Calculated properties

optB88-vdW run on monoclinic MgPb2I6 (magnesium lead iodide) (space group C2/m, No. 12) finished: atomic volume = 41.3 Å³/atom